First-principles data

When C15 NbCr2 [Fd-3m] is calculated with r2SCAN+rVV10, the Nb spin moment is 0.00 μB and the Cr spin moment is 0.00 μB.

We ran AM05 on A15 Nb3Au and found that its Nb spin moment is 0.00 μB.

We ran DFT (r2SCAN) on C14 Laves phase NbFe2 and found that its Nb spin moment is 0.28 μB and its Fe spin moment is 2.60 μB.

When NbMn2 Laves phase is calculated with SCAN, the Nb spin moment is 0.02 μB and the Mn spin moment is 2.83 μB.

When lacunar spinel GaNb4S8 is calculated with r2SCAN+rVV10, the Nb spin moment is 0.00 μB.

We ran revPBE+D3 on hexagonal NbCo3 [P63mc] and found that its Nb spin moment is 0.22 μB and its Co spin moment is 1.40 μB.

We ran r2SCAN-L on A15 Nb3Al [Pm-3n] and found that its Nb spin moment is 0.00 μB.

When cubic niobium iron antimonide [F-43m] is calculated with MS2, the Nb spin moment is 0.00 μB and the Fe spin moment is 0.00 μB.

When C15 NbCo2 [Fd-3m] is calculated with DFT (LDA), the Nb spin moment is 0.00 μB and the Co spin moment is 0.00 μB.